DFT results

fcc Ir Σ9 (114)[1$\bar{1}$0] symmetrical tilt grain boundary with Ti impurity, most stable site, one solute atom per 1.25 nm² by r²SCAN -> shortest Ti-Ir distance from the solute 2.66 Å, QTAIM charge of the Ti solute 1.65 e, Voronoi atomic volume of segregated Ti 16.0 Å^3